Calculations on a Mn dopant on a Fe site (Mn_Fe) in Zr3Fe (space group P4/mmm) (substitution level 1/8) with DFT-PBEsol yield an energy of substitution of 0.27 eV. With DSH, we obtain for BeCd4S5 (space group I-4) a calculated widest band gap in the vicinity of the Fermi level of 2.976 eV and a calculated highest occupied to lowest unoccupied eigenvalue gap of 2.976 eV. Calculations on a (100) surface slab of Pd8SbTe2 (ca. 7 Å thick, in the ordered crystal's own setting, outermost Te sites occupied by Se) with DFT-PBEsol yield a DOS near EF (about ±0.2 eV) of 0.429 states/eV per atom. With HSE12s, we obtain for the (110) Rh2ZnGe surface (space group Fm-3m) (6.3 Å thick film) (remark: doubtful: it includes the strain energy of another functional's geometry) a surface energy of 1.37 J/m².